Computed values

amorphous InGaZnO4 of low density (5.24 g/cm³), Ga atom (neighbours O at 1.81, 1.85, 1.86 and 1.87 Å; nearest metal Zn at 2.99 Å; 2.36 Å from the defect) at interstitial H (charge +1; as a hydroxyl; nearest metals Ga at 2.4 Å, Zn at 2.4 Å, In at 3.1 Å, Ga at 3.3 Å and Ga at 3.3 Å) | r2SCAN (remark: such values missed their lab check; a learned potential made the glass) | gallium-71 quadrupolar coupling C_Q -14.3 MHz | asymmetry parameter of the nuclear quadrupole interaction 0.77
amorphous InGaZnO_x (In/Ga/Zn molar ratio 2/2/1), Ga atom (bonded to 4 O; 2.77 Å from the defect) at interstitial H (charge -1; as a hydroxyl; nearest metals In at 2.5 Å, In at 2.7 Å, Ga at 2.8 Å, In at 2.8 Å and In at 2.9 Å) | LAK on r2SCAN geometries (remark: such values missed their lab check; a learned potential made the glass; metals trap two of the electrons, and in HSE06 such forms are almost never as stable as charge +1) | gallium-71 quadrupolar coupling C_Q -18.1 MHz
amorphous InGaZnO_x (In/Ga/Zn molar ratio 1/3/6), Ga atom (bonded to 4 O; 3.85 Å from the defect) at an O vacancy (charge +2; the missing O was bonded to 1 Ga and 3 Zn; nearest metals Zn at 2.2 Å, Ga at 2.5 Å, Zn at 2.6 Å, Zn at 2.7 Å and Zn at 3.4 Å) | HSE06 on r2SCAN geometries (remark: such values missed their lab check; a learned potential made the glass) | gallium-71 quadrupolar coupling C_Q 11.8 MHz
amorphous InGaZnO_x (In/Ga/Zn molar ratio 1/2/1), Ga atom (bonded to 6 O; 3.86 Å from the defect) at interstitial H (charge -1; as H on metal; nearest metals Zn at 1.6 Å, In at 1.9 Å, Ga at 2.8 Å, In at 2.9 Å and In at 2.9 Å) | r2SCAN (remark: such values missed their lab check; a learned potential made the glass; usually not the lowest form at this charge) | gallium-71 quadrupolar coupling C_Q 13.5 MHz | asymmetry parameter of the nuclear quadrupole interaction 0.61